Computed values

compound, system, functional, remark, maximum total electron-impact ionization cross section [Å²], electron energy at the ionization cross section maximum [eV]
gaseous TiCl3(OPh), name: trichloro(phenoxo)titanium, binary-encounter-Bethe (BEB) theory on G0W0 levels//ωB97X-D3(BJ), not checked against measurements, 28.3, 74